Computed values

When hexagonal GaMgLa in P-62m, hexagonal is calculated with r2SCAN, the orbital-resolved DOS at E$_F$ for La 5d (eV⁻¹ per La atom) is 0.25, the orbital-resolved DOS at E$_F$ for La 4f (eV⁻¹ per La atom) is 0.022, the orbital-resolved DOS at E$_F$ for Ga 4s (eV⁻¹ per Ga atom) is 0.003 and the orbital-resolved DOS at E$_F$ for Ga 4p (eV⁻¹ per Ga atom) is 0.11.
When CaAg4In6 in I-42m is calculated with r2SCAN, the orbital-resolved DOS at E$_F$ for Ca 3d (eV⁻¹ per Ca atom) is 0.38, the orbital-resolved DOS at E$_F$ for Ag 4d (eV⁻¹ per Ag atom) is 0.066, the orbital-resolved DOS at E$_F$ for In 5s (eV⁻¹ per In atom) is 0.12 and the orbital-resolved DOS at E$_F$ for In 5p (eV⁻¹ per In atom) is 0.37.